Calculated properties

A (201) slab of KEuPdO3 [C2/m, No. 12] (outermost layer O, subsurface Eu) was studied in r²SCAN, where its isotropic surface stress f (tensile positive) equals 0.2 N/m.
The (001) surface of Al2Si4O10(O2) [P-1] (ending in 2 O over O, from the bulk band edges) was studied in HSE, where its ionization potential equals 8.51 eV.
Within r2SCAN+rVV10, the (010) surface of Ba5Cd2Sb4O2 [C2/m] (ending in Ba5Cd2Sb4O2 over Ba5Cd2Sb4O2, from the bulk band edges) is found to have an electron affinity χ of 3.00 eV.
A V_Ti center in Ti3O3N2 [Cm, No. 8] (2a position, fractional coordinates 0, 0, 0, equilibrated with the crystal's decomposition phases) was studied in r2SCAN with HSE06 band edges, where its E_form at the VBM (q = +2) equals -0.04 eV, its E_form at the VBM (q = 0) equals 4.29 eV, its E_form at the VBM (q = -1) equals 6.21 eV, its E_form at the VBM (q = -3) equals 10.25 eV and its E_form at the VBM (q = -4) equals 11.53 eV.
Within r²SCAN, a (100) slab of L21 Pd2TiAl (outermost layer a half-occupied layer of Pd, subsurface TiAl) is found to have a change in distance of the outermost Pd atoms from the slab midplane on relaxation of -0.20 angstrom.
A (112) slab of SrAgAsO4 [Cmcm, No. 63] (outermost layer O, subsurface O) was studied in r²SCAN, where its surface formation energy equals 0.54 J/m².
The (101) surface of KSrPO4 [Pnma] (ending in 2 O over K, from the bulk band edges) was studied in r²SCAN, where its ionization potential equals 5.78 eV.
Sc on Sb's site in Ba2ScSbO6 [Fm-3m] was studied in DD-RSH-CAM, where its transition level ε(-/2-) measured from the VBM equals 1.93 eV and its transition level ε(-/2-) measured down from the CBM equals 4.92 eV.